| Crystal | Space group | Theory | Modulus of rigidity [GPa] | Young's modulus [GPa] |
|---|---|---|---|---|
| Os2ZrSn | Fm-3m | r2SCAN | 120 | 308 |
| 1T-ZrSe$_2$ | P-3m1, no. 164 | r²SCAN+rVV10 | 24 | 58 |